Task: estimate the PBEsol on r2SCAN+rVV10 geometries result for a (100) slab of the tetragonal P42/nmc polymorph of HfO2 between short-circuited Ru(0001) capacitor plates (8 cation planes thick, clamped to the polar phase's lattice, pseudocubic indices, fourfold axis in the plane along the polar phase's long axis, hcp Ru strained to fit the film, abrupt single-domain model) (remark: not checked against measurements; the electrode is strained by up to 6.4%; the film's middle turned polar).
Answer: strength of the electric field in the film perpendicular to its plane 2.2 MV/cm